When Ca₂AgBiS₄ (Fmm2) is calculated with r2SCAN, the elastic stiffness constant C11 is 100 GPa, the elastic stiffness constant C12 is 27.0 GPa, the elastic stiffness constant C13 is 38.5 GPa, the elastic stiffness constant C22 is 105 GPa, the elastic stiffness constant C23 is 25.1 GPa and the elastic stiffness constant C33 is 91.1 GPa. When Zn2GeSiN4 (I-42m) is calculated with r2SCAN, the elastic stiffness constant C11 is 297 GPa, the elastic stiffness constant C12 is 175 GPa, the elastic stiffness constant C13 is 151 GPa, the elastic stiffness constant C33 is 311 GPa, the elastic stiffness constant C44 is 146 GPa and the elastic stiffness constant C66 is 183 GPa. When AgZnGaSe₃ (Cm) is calculated with r2SCAN+rVV10 and r2SCAN, the elastic stiffness constant C11 is 109 GPa, the elastic stiffness constant C12 is 39.0 GPa, the elastic stiffness constant C13 is 50.3 GPa, the elastic stiffness constant C22 is 93.3 GPa, the elastic stiffness constant C23 is 47.6 GPa and the elastic stiffness constant C33 is 91.9 GPa. We ran r2SCAN on RbVO₂(SO₄) (P2₁2₁2₁) and found that its elastic stiffness constant C44 is 12.7 GPa, its elastic stiffness constant C55 is 16.3 GPa and its elastic stiffness constant C66 is 17.4 GPa.